{"formula": "orthorhombic Cr2Ru5Ir", "sg": "Amm2", "xc": "r2SCAN", "magnetic transition temperature from mean-field theory (MFT) [K]": 1420, "TCW [K]": 1420, "spin-wave bandwidth [meV]": 425}
{"formula": "monoclinic CaAg2Au", "sg": "P21/c", "case": "Au-197 Moessbauer spectrometry", "xc": "r2SCAN", "Mössbauer quadrupole splitting of gold [mm/s]": -1.90, "EFG tensor eigenvalue Vzz for Au [×10²¹ V/m²]": -16.9, "EFG asymmetry parameter η at the Au site": 0.59}
{"formula": "tetragonal NbFe2Pt", "sg": "P4/mmm", "xc": "r2SCAN+SOC", "magnetic anisotropy energy density [MJ/m³]": 0.56, "E_MAE [meV per magnetic atom]": 0.097, "magnetic anisotropy field HK [T]": 2.3, "κ (magnetic hardness)": 1.37, "theoretical maximum energy product [kJ/m³]": 75}
{"formula": "rhombohedral RbTcCl6", "sg": "R-3m", "xc": "r2SCAN", "spin-wave stiffness [meV Å²]": 424, "exchange stiffness constant Aex [pJ/m]": 1.6}
{"formula": "monoclinic Cu2ZnGeTeS3", "sg": "Cm", "xc": "r2SCAN", "rms vibrational amplitude of Ge in the a direction at 298 K [Å]": 0.087, "rms displacement of Ge along the b axis at 298 K [Å]": 0.090, "√⟨u_c²⟩ of Ge at 298 K [Å]": 0.086, "rms vibrational amplitude of Te in the a direction at 298 K [Å]": 0.091, "rms displacement of Te along the b axis at 298 K [Å]": 0.099, "√⟨u_c²⟩ of Te at 298 K [Å]": 0.094}
{"formula": "orthorhombic SrIrCu", "sg": "Imma", "case": "Ir-193 Moessbauer spectrometry", "xc": "r2SCAN", "Mössbauer quadrupole splitting of iridium [mm/s]": -2.85, "EFG tensor eigenvalue Vzz for Ir [×10²¹ V/m²]": -18.5, "EFG asymmetry parameter η at the Ir site": 0.02}
{"formula": "monoclinic Bi2Ge3S6", "sg": "C2/m", "case": "n-type carriers", "xc": "r2SCAN+SOC", "remark": "The undoped crystal's own electrons and holes change the coefficient by 10 μV/K or more up to 10¹⁸ per cm³ at 300 K, up to 10¹⁹ at 600 K and up to 10²⁰ at 900 K, and the second set's often at heavier doping and lower temperature too. Those values hang on the gap, and on giving electrons and holes the same relaxation time. r2SCAN usually makes a gap too narrow. HSE06 gives these bands a gap of 0.38 eV", "maximum power factor per unit relaxation time (PF/τ) for Seebeck magnitudes ≥ 100 μV/K at 300 K [×10¹⁰ W/(m K² s)]": 2.1, "maximum power factor per unit relaxation time (PF/τ) for Seebeck magnitudes ≥ 100 μV/K at 600 K [×10¹⁰ W/(m K² s)]": 5.5}
{"formula": "monoclinic La2AuS4", "sg": "P21/c", "case": "Au-197 Moessbauer spectrometry", "xc": "r2SCAN", "Mössbauer quadrupole splitting of gold [mm/s]": -4.20, "EFG tensor eigenvalue Vzz for Au [×10²¹ V/m²]": -34.9, "EFG asymmetry parameter η at the Au site": 0.93}
{"formula": "amorphous Al0.7Ba0.3O1.35/4H-SiC interface", "xc": "r2SCAN", "remark": "a learned potential made the glass", "gate dielectric density [g/cm3]": 3.769, "high-frequency dielectric constant of the insulator": 2.792}
{"formula": "orthorhombic Sr3GaAl", "sg": "Pmmn", "xc": "r2SCAN", "plasma energy ħω_p [eV]": 1.88, "r.m.s. Fermi speed [×10⁵ m/s]": 3.44, "ρ·λ [×10⁻¹⁶ Ω m²]": 52.7, "ωp,min [eV]": 1.24, "maximum plasma frequency [eV]": 2.16, "resistivity × MFP along the best axis [×10⁻¹⁶ Ω m²]": 37.0}
{"formula": "monoclinic Fe2As3S", "sg": "Pm", "xc": "r2SCAN+SOC", "local orbital moment on S with [0.40 0 1] as the spin quantisation axis [Bohr magnetons]": 0.002, "S orbital moment for magnetization along the b axis [Bohr magnetons]": 0.000}
{"formula": "Sc2VCo3", "sg": "P63/mmc", "xc": "r2SCAN+SOC", "magnetic anisotropy energy density [MJ/m³]": 0.0068, "E_MAE [meV per magnetic atom]": 0.0012}